Calculated properties

tetragonal Mg2ScPd3 in P4/mmm, No. 123, point defect V_Mg (q = 0), 48-atom cell; r2SCAN; mean outward NN displacement Δr around the defect: -0.025 Å; greatest distance moved by any host atom: 0.128 Å
Fe5NiB6 in Amm2, neutral Fe vacancy (site 1 of 3), 36-atom cell; PBEsol; mean outward NN displacement Δr around the defect: -0.036 Å; greatest distance moved by any host atom: 0.077 Å